the reactant complex of the gas-phase reaction Mo(N(CH3)2)4 + cyclo[NHSiH2NHSiH2] → Mo(cyclo[NSiH2NHSiH2])(N(CH3)2)3 + HN(CH3)2, singlet; second reactant: a molecular model of a silazane ring of two Si; surface modeled: silicon nitride | PW6B95-D3(BJ)//ωB97X-D3(BJ) (ωB97X-V for some structures) (remark: not checked against measurements; a structure keeps a stray imaginary mode) | enthalpy at 298 K relative to the separated reactants: -43.1 kJ/mol
O interstitial at SiO2/polar GaN interfaces, 3.0 Å into the GaN from interface 1, the Ga face, (0001), of GaN against SiO2, bonded to 4 Ga at charge +2, bonded to 3 Ga + 1 N at charge 0, Fermi level at the VBM of GaN, against O2 molecules | HISS (remark: one site in one model; not checked against measurements) | formation energy (charge 0): 1.33 eV